PET-OMat-S (machine-learned potential) run on Cs4BiNbBr12 in R-3m, #166 (remark: without LO-TO splitting) finished: highest phonon wavenumber at q = 0 (without LO–TO splitting) = 246 cm⁻¹
DFT (PBEsol) run on AuCu6 in R-3m, #166, uniaxially strained by -1% along [0001] finished: density of states within about 0.2 eV of the Fermi energy = 0.302 states/eV per atom, energy relative to the unstrained structure = 0.808 meV atom⁻¹
PET-OMat-S (machine-learned potential) run on hcp Cu finished: lowest optical-branch frequency at the BZ center (negative for an imaginary mode) = 101.6 cm⁻¹
DFT (PBE) run on K2AuMnF6 in Fm-3m, #225 finished: calculated band gap = 0.0 eV